Computed values

Formula, Symmetry, Theory, Result
N3PaTh, "Pnma, no. 62", r2SCAN shifted to the HSE06 gap, refractive index at 589 nm (along a) 2.93; refractive index at 589 nm (along b) 2.86; refractive index at 589 nm (along c) 2.99
As5ISr8, "I-4, no. 82", r2SCAN+rVV10 shifted to the HSE06 gap, refractive index at 589 nm (across c) 3.40; refractive index at 589 nm (along c) 3.48
Ca3Mn2Ge3O12 garnet, "I4_1/a, no. 88", r2SCAN+U shifted to the HSE06 gap, refractive index at 589 nm (across c) 1.97; refractive index at 589 nm (along c) 1.96
C16H12Cl2N4Zn, "P-1, no. 2", r2SCAN+rVV10 shifted to the HSE06 gap, refractive index at 589 nm (at 34° from c) 1.76; refractive index at 589 nm (nearly perpendicular to the bc plane) 2.05; refractive index at 589 nm (at 40° from b) 2.10
FeSn2V3(PO4)6, P1, r2SCAN+U shifted to the HSE06 gap, refractive index at 589 nm (at 49° from b) 2.14; refractive index at 589 nm (at 35° from c) 2.17; refractive index at 589 nm (at 10° from a) 2.62
La3O10Tc2, "C2/m, no. 12", r2SCAN shifted to the HSE06 gap, refractive index at 589 nm (at 11° from a) 2.41; refractive index at 589 nm (at 35° from c) 2.60; refractive index at 589 nm (at 13° from b) 2.70
KFe(HSO4)(SO4)·2H2O, "P1, no. 1", r2SCAN+U shifted to the HSE06 gap, refractive index at 589 nm (at 40° from c) 1.57; refractive index at 589 nm (at 30° from a) 1.59; refractive index at 589 nm (at 32° from b) 1.59
C13H12BF2N3, "P-1, no. 2", r2SCAN+rVV10 shifted to the HSE06 gap, refractive index at 589 nm (at 55° from c) 1.54; refractive index at 589 nm (at 51° from c) 1.94; refractive index at 589 nm (at 25° from b) 2.68
BrRhTe2, "C2/m, no. 12", r2SCAN+rVV10 shifted to the HSE06 gap, refractive index at 589 nm (at 27° from a) 3.35; refractive index at 589 nm (along b) 4.62; refractive index at 589 nm (at 13° from c) 5.52
Cs2GdLaS4, "P-3m1, no. 164", r2SCAN+rVV10 shifted to the HSE06 gap, refractive index at 589 nm (across c) 2.30; refractive index at 589 nm (along c) 2.22
GeO3Sn, "P2_1/c, no. 14", r2SCAN+rVV10 shifted to the HSE06 gap, refractive index at 589 nm (nearly perpendicular to the bc plane) 1.95; refractive index at 589 nm (along b) 1.96; refractive index at 589 nm (at 7° from c) 1.99
N3PuTa, "Pnma, no. 62", r2SCAN shifted to the HSE06 gap, refractive index at 589 nm (along a) 4.13; refractive index at 589 nm (along b) 4.09; refractive index at 589 nm (along c) 4.39
Mn2V3W(PO4)6, P1, r2SCAN+U shifted to the HSE06 gap, refractive index at 589 nm (at 43° from c) 1.89; refractive index at 589 nm (at 49° from c) 1.91; refractive index at 589 nm (at 27° from b) 1.92
F6MnMoNa, "P-31c, no. 163", r2SCAN+U shifted to the HSE06 gap, refractive index at 589 nm (across c) 1.54; refractive index at 589 nm (along c) 1.50
CsI6PbY, "P312, no. 149", r2SCAN+rVV10 shifted to the HSE06 gap, refractive index at 589 nm (across c) 2.12; refractive index at 589 nm (along c) 2.07
C4H10HgS2, "C2/c, no. 15", r2SCAN+rVV10 shifted to the HSE06 gap, refractive index at 589 nm (along b) 1.86; refractive index at 589 nm (at 40° from a) 1.94; refractive index at 589 nm (at 35° from c) 2.13